[r2SCAN meta-GGA] SrMnFeAs2 (space group P-3m1): misfit strain for the best simple symmetry-preserving match to Ni(111) = 2.2 %